First-principles data

amorphous InGaZnO4 of low density (5.24 g/cm³), O atom (bonded to 4 In; 3.46 Å from the defect) at an O vacancy (charge +2; the missing O was bonded to 1 In and 2 Zn; nearest metals Zn at 2.2 Å, In at 2.4 Å, Zn at 3.0 Å, Ga at 3.1 Å and Ga at 3.2 Å) / r²SCAN (remark: not checked against measurements; a learned potential made the glass; without the cell's charged background, about 0.2 eV higher per unit of positive charge; with the core hole its sign may differ) / ΔEB(O 1s, initial state) with respect to the pristine-film O average: 0.72 eV / ΔEB(O 1s, initial state) with respect to the same site in the defect-free cell: 0.39 eV